DFT results

RhScSe3 (space group R3c, #161), temperature: 600, bands: hse06 by Boltzmann transport at a constant relaxation time (r2SCAN's bands fitted to HSE06's, with spin-orbit coupling) -> thermopower of the undoped material at 600 K -67 μV/K
Bi2Te3 (space group P-3m1, #164), temperature: 600, bands: hse06 by Boltzmann transport at a constant relaxation time (r2SCAN's bands fitted to HSE06's, with spin-orbit coupling) -> thermopower of the undoped material at 600 K -54 μV/K
MgPb4Se5 (space group C2/m, #12), temperature: 600, bands: hse06 by Boltzmann transport at a constant relaxation time (r2SCAN's bands fitted to HSE06's, with spin-orbit coupling) -> thermopower of the undoped material at 600 K 51 μV/K